Computed values

| Crystal | Space group | System | Theory | Result |
|---|---|---|---|---|
| InGaO3 | R-3 | (0001) biaxial strain, ε = +1% | DFT-PBE | lowest zone-centre optic mode frequency (negative when imaginary) 122.8 cm^-1 |
| MoTaTe4 | P-6m2 | - | rVV10 | computed band gap 0.00 eV |